DFT results

With r²SCAN, we obtain for Y2SiO4(CO3) (P-1) an electronic contribution to the dielectric constant of 3.31, a frequency of the lowest-lying optic mode at the zone centre of 81 cm^-1 and a highest zone-centre phonon wavenumber with the longitudinal-optical (LO) correction of 1548 cm^-1.
With HSE, we obtain for CaCs₂GeF₆ (Fm-3m, cubic) an electronic contribution to the dielectric constant of 2.48, a frequency of the lowest-lying optic mode at the zone centre of 68 cm^-1 and a highest zone-centre phonon wavenumber with the longitudinal-optical (LO) correction of 423 cm^-1.
Calculations on Ac2MgHfO6 (P21/c) with HSE yield an electronic contribution to the dielectric constant of 4.12, a frequency of the lowest-lying optic mode at the zone centre of 51 cm^-1, a highest zone-centre phonon wavenumber with the longitudinal-optical (LO) correction of 782 cm^-1 and an average polar-mode frequency ⟨ω⟩ of 117 cm^-1.
Calculations on AsPO₄ (Cm, monoclinic) with r²SCAN yield an electronic contribution to the dielectric constant of 3.33, a frequency of the lowest-lying optic mode at the zone centre of -79 cm^-1 and a highest zone-centre phonon wavenumber with the longitudinal-optical (LO) correction of 1231 cm^-1.